Simulation summary

[DFT-HSE06] an O vacancy with added F near the interface of SiO2 on the polar faces of GaN, 1.2 Å into the amorphous SiO2 from interface 1, the Ga face, (0001), of GaN against SiO2 (remark: one site in one model; not checked against measurements): binding energy (positive if bound) relative to interstitial F 4.2 Å into the amorphous SiO2 (Fermi level at the VBM of GaN) = 2.94 eV, binding energy (positive if bound) relative to interstitial F 4.2 Å into the amorphous SiO2 (Fermi level at mid-gap of GaN) = 2.94 eV